Computed values

Formula	Space group	Case	Method	Remark	Result
yttrium aluminum germanide YAl2Ge2	#164	(11-20) surface, 6.4 Å thin film	PET-OMat-S (machine-learned potential)	-	γ_surf 0.85 J m⁻²
tungsten ruthenium iridium oxide WRuIr2O8	#65	neutral O-site vacancy (next to 1 Ir, 1 Ru and 1 W), periodic cell with 24 atoms	revTPSS	-	mean density of states in a window of roughly ±0.4 eV centred on E_F 0.339 states/eV per atom
palladium niobium sulfide PdNb2S6	#12	-	PBE+D3(BJ)	-	ΔH_f -0.93 eV atom⁻¹
TiNbW2Al12	I4/mmm	-	DFT-PBEsol	-	B_0 138 GPa
intermetallic IrSn2	#225	Pt atom occupying an Ir lattice site, dopant: Pt, 25%	BLYP	doubtful	mean density of states in a window of roughly ±0.4 eV centred on E_F 0.375 states/eV per atom
ordered W0.5Mo0.5Ru3	#187	-	DFT-r2SCAN	-	unit-cell parameter a 5.473 angstrom; c-axis lattice parameter 4.339 angstrom
SiGe	Iba2	neutral Si vacancy, 32-atom cell	DFT (LDA)	-	mean density of states in a window of roughly ±0.4 eV centred on E_F 0.210 states/eV per atom
body-centered cubic columbium(111) slab	-	4.7 Å thin film	DFT-PBE	-	mean density of states in a window of roughly ±0.2 eV centred on E_F 0.877 states/eV per atom
Al2BAs3(11-20) slab	#156	7.7 Å thin film	PET-OMat-S (machine-learned potential)	-	γ_surf 0.53 J m⁻²
MoPt2-type VPt2(001) slab	#71	16.8 Å thin film	DFT-r2SCAN	doubtful: it includes the strain energy of another functional's geometry	γ_surf 2.45 J m⁻²
ordered Cd0.5Hg0.5S(100) slab	#29	10.8 Å thin film	DFT-PBEsol	-	calculated minimum direct energy gap 0.949 eV
ordered Ba0.2Sr0.8O(010) slab	#71	5.2 Å thin film	DFT-PBEsol	-	⟨d_NN⟩ 2.416 angstrom; z_max − z_min of the slab's atomic positions 3.163 angstrom; minimum nearest-neighbour distance 2.382 angstrom
Al3BSb2As2	#25	Ge atom occupying a B lattice site, 1 in every 4 substituted	DFT-PBE	-	unit-cell parameter a 4.083 angstrom; lattice parameter b 4.148 angstrom; c-axis lattice parameter 11.68 angstrom; average nearest-neighbor distance at the 4-coordinate dopant site 2.680 angstrom; change in average atomic volume 3.032 %
indium gallium aluminum phosphide In2GaAl2P5	#8	Si atom occupying a P lattice site (site 3 of 5), 1 in every 15 substituted	DFT-PBEsol	-	energy of substitution 1.76 eV
intermetallic Li2CdPd	#225	In atom occupying a Cd lattice site, dopant: In, 25%	DFT-r2SCAN	-	unit-cell parameter a 6.203 angstrom; average nearest-neighbor distance at the 8-coordinate dopant site 2.719 angstrom; change in average atomic volume 0.011 %
cubic strontium titanium trioxide	-	Bi atom occupying a Sr lattice site, 1 in every 8 substituted	DFT-PBE	doubtful: it includes the strain energy of another functional's geometry	energy of substitution 5.57 eV